| compound | symmetry | case | method | remark | result |
|---|---|---|---|---|---|
| Ta2Si | I4/mcm | free-standing 1.03 nm thick (100) film, 10 atomic layers, both faces Si-terminated | RPBE on rescaled r2SCAN geometries | this method missed its lab check on elements' work functions | work function 4.43 eV |
| carbon | #227 | Cl at a substitutional site (Cl_C), net magnetization 3 μB (q = 0), 2 μB (q = -1) | hybrid DFT (HSE06) | the spin is unsure; such values missed their lab check | emission width at 0 K (electron capture at charge 0) 0.36 eV; emission width at 0 K (hole capture at charge -1) 0.36 eV |
| monoclinic HfO2 | P21/c | In on Hf's site next to interstitial Li, charge -1, spin 1/2, about C1 symmetry, nucleus: O with 4 Hf at 2.14 to 2.24 Å, 3.84 Å from the atom with the most spin | PBEsol on HSE06 geometries | this charge is never the stable one | isotropic ¹⁷O hyperfine coupling a -0.72 MHz; axial ¹⁷O hyperfine coupling b (A∥ = a + 2b) -3.18 MHz; quadrupole coupling eQVzz/h of ¹⁷O -0.66 MHz; net spin on the atom (in its Voronoi cell) 0.039 electrons |
| polar orthorhombic (Pca21) Hf0.5Zr0.5O2 with Mg on 6.25% of the cation sites and Nb on 12.5% of the cation sites | - | stress-free, one quasi-random Hf13Zr13Nb4Mg2O64 cell, uniform polarization reversal through the tetragonal structure | DFT-PBEsol | the same calculation in r2SCAN+rVV10 missed its lab check; the tetragonal structure is distorted; real films switch at far lower fields | intrinsic coercive field from the path's steepest slope (forward) 9.8 MV/cm; intrinsic coercive field from the path's steepest slope (backward) 12.0 MV/cm |
| amorphous InZnO_x (In/Zn = 1/2) | - | O atom (bonded to 1 In and 3 Zn; 2.54 Å from the defect) at interstitial H (charge -1; as a hydroxyl; nearest metals Zn at 2.5 Å, Zn at 2.6 Å, Zn at 2.7 Å, Zn at 2.8 Å and Zn at 2.9 Å) | HSE06 on r2SCAN geometries | such values missed their lab check; a learned potential made the glass; it may ionize in a larger cell; metals trap two of the electrons, and in HSE06 such forms are almost never as stable as charge +1; includes a lasting rearrangement of the glass | quadrupole coupling C_Q of ¹⁷O -1.47 MHz |
| amorphous Si3N4 with 4.3 NH2 and 4.3 NH per nm² | - | etch step (*N)3SiF + HF(g) + H2O(g) → (*N)2SiF2 + *NH + H2O(g) (HF breaking the Si-N back bond, with H2O as the proton's relay), at the Si that starts bonded to F at 1.61, N at 1.74, N at 1.74 and N at 1.75 Å, whose 1.74 Å bond breaks, 1.16 nm² cell | r2SCAN+rVV10 | not checked against measurements; one patch of a glass that a learned potential made; one site of one small amorphous model; the surface is metastable, as it has a lower form | co-adsorption energy of both molecules before reaction (negative if bound) -1.63 eV |
| non-crystalline In–Ga–Zn oxide with [In]:[Ga]:[Zn] = 1:2:1 | - | In atom (neighbours O at 2.06, 2.08, 2.10 and 2.10 Å; nearest metal Ga at 3.19 Å; 3.4 Å from the defect) at interstitial H (charge +1; as a hydroxyl; nearest metals Ga at 2.4 Å, Zn at 2.6 Å, Ga at 2.7 Å, Ga at 3.3 Å and In at 3.4 Å) | DFT (r2SCAN) | not checked against measurements; a learned potential made the glass; without the cell's charged background, about 0.2 eV higher per unit of positive charge; with the core hole its sign may differ | initial-state In 1s binding-energy shift (relative to its element's mean in the defect-free film) 0.96 eV; initial-state In 1s binding-energy shift (relative to the same atom without the defect) 0.31 eV |
| SiO2/GaN (polar faces) | - | Si atom (bonded to 2 O at 1.57 to 1.67 Å, 1 N at 1.80 Å and 1 Si at 2.37 Å; 1.5 Å from the defect's centre; 1.0 Å into the amorphous SiO2 from the interface at the N face (000-1) of GaN) at an O vacancy (charge 0; 1.3 Å into the amorphous SiO2 from the interface at the N face (000-1) of GaN) in a stack | PBEsol ΔSCF on HSE06 geometries | atoms' shifts narrowly missed their lab check; one small model of the interface; the frozen core made Si's shifts 12% too large in test molecules | core-level Si 2p binding-energy shift (relative to the mean line inside the amorphous SiO2 without the defect) -1.52 eV; initial-state part of the Si 2p shift (relative to the mean line inside the amorphous SiO2 without the defect) -0.55 eV; final-state (screening) part of the Si 2p shift (relative to the mean line inside the amorphous SiO2 without the defect) -0.97 eV |